DFT results

Compound; Symmetry; Theory; Result
TaV2C2; C2/m; r2SCAN; "theoretical density 9.15 g cm⁻³; E_compound − E_competing phases 33 meV per atom; E_coh 7.13 eV atom⁻¹; Fermi-level density of states 0.44 per eV per atom"
Cu2IBr; C2/m; r2SCAN; "theoretical density 4.83 g cm⁻³; E_compound − E_competing phases 11 meV per atom; E_coh 2.88 eV atom⁻¹"
Zr3Sb2S8; R-3m; HSE06+D3; theoretical energy gap 0.00 eV
indium zirconium titanium nitride (InZr2TiN5); P63/mmc; r2SCAN; E_form -1.19 eV atom⁻¹